Computed values

Within a learned potential, on slabs that it relaxed and DFT didn't, magnesium chromate [No. 63] is found to have a Wulff-averaged surface energy from slabs optimized by a machine learning interatomic potential without DFT relaxation of 0.67 J/m^2, a relative area of the predominant {hkl} family on the equilibrium crystal shape (ECS), from MLIP-optimized slabs without DFT reoptimization of 34 %, a flatness of the Wulff construction from slabs optimized with a machine-learned interatomic potential and not with DFT of 1.23, a Wulff shape elongation (MLIP-relaxed slabs, no DFT relaxation) of 1.21 and an ECS sphericity from MLFF-relaxed slabs without DFT relaxation of 0.92.